formula; space group; case; theory; remark; result
aluminum nitride (AlN); -; Ti–Li defect pair (Ti(Al)–Li(Al)), charge +1, spin 1, about C1 symmetry; PBEsol on HSE06 geometries; the ground state is unsure; "net spin on all the Al atoms 0.04 electrons; net spin on all the Li atoms 0.07 electrons; net spin on all the N atoms 1.90 electrons; net spin on all the Ti atoms 0.00 electrons"
bare Rh(111) substrate; -; ordered monolayer of the thiol C11H24OS (R-SH → RS* + ½ H2, R = 11-hydroxyundecyl), 5.36 molecules per nm², 1 per cell; rev-vdW-DF2; "this kind of calculation missed its lab check; such changes were mostly too negative"; change in work function on coating -2.26 eV
[Pd(C₂H₈N₂)₂]2+ (solvent: water); -; "square planar, singlet, ligand bound by 4 amine N; ligand, in any protonation state: ethylenediamine"; B3LYP-D4/C-PCM with no outer waters; -; bond length from Pd to the ligand's amine N 2.067 Å
monoclinic ZrO2; P21/c; Y on Zr's site next to a vacancy of O, charge +1, on the O site with 3 Zr at 2.05 to 2.16 Å, atom: Y with 6 O at 2.16 to 2.31 Å, part of the defect; PBEsol ΔSCF on r2SCAN geometries; such values missed their lab check, which had only other elements; core-level Y 3d binding-energy shift (relative to Y on Zr's site at charge -1) 0.76 eV
isolated Os atom on pristine Pnma-NiSi(010) (b < a, c); -; -; rev-vdW-DF2; "the same calculation in r2SCAN+rVV10 missed its lab check on barriers; the thin slab distorts; the surface is metastable, as it has a lower form"; hopping diffusion barrier in the easiest direction 1.390 eV
InGaZnO4; P2/m; N on O's site next to a vacancy of Zn, with its cations ordered, on the O site with 2 Ga + 2 Zn neighbours at a mean 1.99 Å, net spin 1 μB at charge +2 and 2 μB at charge +1, in a metastable form at charge +2; HISS; "the same atoms are lower as another defect; such values missed their lab check"; "relaxation energy (charge +2, from the geometry of charge +1) 1.90 eV; Huang Rhys factor (charge +2, from the geometry of charge +1) 80; effective phonon energy (charge +2, along the +2/+1 configuration coordinate) 21 meV; relaxation energy (charge +1, from the geometry of charge +2) 2.04 eV; Huang Rhys factor (charge +1, from the geometry of charge +2) 71; effective phonon energy (charge +1, along the +2/+1 configuration coordinate) 26 meV"
H/WSi₂(112) (tetragonal, Si termination, O precoverage 12.9 nm⁻²); -; 1.24 nm² cell; optB88-vdW//rev-vdW-DF2; "the same calculation in rev-vdW-DF2 missed its lab check on clean surfaces; the surface itself rearranges; may include a further rebuilding of the surface"; "formation energy (against H2(g)) -0.33 eV; change in adsorption energy from the clean surface (positive if weaker) 0.25 eV"
2H-phase MoSe₂ (P63/mmc) with 4.17% Zr-for-Mo substitution (dopant concentration 6.7×10²⁰ cm⁻³); -; bulk layered crystal, periodic array of neutral dopants, at the undoped r2SCAN+rVV10 lattice, no spin-orbit coupling; r2SCAN on r2SCAN+rVV10 geometries; the same calculation in HSE06 missed its lab check; calculated change in the band gap on doping (between the host-like band edges) -0.068 eV